When a (100)-oriented surface of Mg-La-Pd compound Mg2LaPd2 in I4/mmm, #139 (d_slab = 4.1 Å) is calculated with r²SCAN+SOC, the near-Fermi-level density of states (DOS, window half-width ≈ 0.2 eV) is 0.457 states/eV per atom. When the Ba-Au-Cu compound Ba3Au4Cu2 in C2/m, #12 is calculated with HSE, the near-Fermi-level density of states (DOS, window half-width ≈ 0.2 eV) is 0.321 states/eV per atom. When a (101)-oriented surface of Mo-Pt-Cu compound MoPt5Cu4 in P4/mmm, #123 (d_slab = 8.2 Å) is calculated with r²SCAN+D3(BJ)+SOC, the near-Fermi-level density of states (DOS, window half-width ≈ 0.2 eV) is 0.757 states/eV per atom. When a (0001)-oriented surface of Ta-Mo compound Ta2Mo5 in R-3m, #166 (d_slab = 6.4 Å) is calculated with HSE (remark: doubtful), the near-Fermi-level density of states (DOS, window half-width ≈ 0.2 eV) is 0.639 states/eV per atom. When a (110)-oriented surface of Mg-Zn-Ga compound Mg4ZnGa in P4/mmm, #123 (d_slab = 11.5 Å) is calculated with rMS-RPBEl (remark: doubtful), the near-Fermi-level density of states (DOS, window half-width ≈ 0.2 eV) is 0.464 states/eV per atom. When the (010) Sc6As2S surface in C2/m, #12 (d_slab = 7.4 Å) is calculated with HSE, the near-Fermi-level density of states (DOS, window half-width ≈ 0.2 eV) is 0.729 states/eV per atom. When a (10-10)-oriented surface of Mg-Zr-Cu compound Mg3ZrCu4 in R-3m, #166 (d_slab = 5.1 Å) is calculated with DFT-LDA (remark: doubtful: the cells may differ in a second way, such as a distortion that only some of them made, so their differences needn't come from the stated change), the near-Fermi-level density of states (DOS, window half-width ≈ 0.2 eV) is 0.648 states/eV per atom. We ran vdW-DF-cx on a (110)-oriented surface of Sc-Hf-Ir-Cu compound ScHfIrCu in F-43m, #216 (d_slab = 4.5 Å) and found that its near-Fermi-level density of states (DOS, window half-width ≈ 0.2 eV) is 0.898 states/eV per atom. We ran DFT-LDA on the (10-10) surface of NiCu5 in P-3m1 (4.3 Å film) and found that its near-Fermi-level density of states (DOS, window half-width ≈ 0.2 eV) is 0.593 states/eV per atom and its maximum local spin moment is 0.000 Bohr magnetons. When a (10-10) slab of titanium copper telluride Ti6CuTe2 (roughly 12 angstroms thick, using the ordered phase's crystallographic axes, outermost titanium atoms replaced by zirconium) is calculated with GGA-PBEsol, the near-Fermi-level density of states (DOS, window half-width ≈ 0.2 eV) is 1.030 states/eV per atom, the near-E_F spin polarization is -1.32 % and the maximum local spin moment is 0.393 Bohr magnetons. When the (001) surface of CaMgIn in Pnma (8.7 Å film) is calculated with r²SCAN+SOC, the near-Fermi-level density of states (DOS, window half-width ≈ 0.2 eV) is 0.841 states/eV per atom. When a (100)-oriented surface of Pt-Cu-Sn compound Pt4CuSn in C2/m, #12 (d_slab = 4.4 Å) is calculated with r²SCAN (remark: doubtful), the near-Fermi-level density of states (DOS, window half-width ≈ 0.2 eV) is 1.041 states/eV per atom.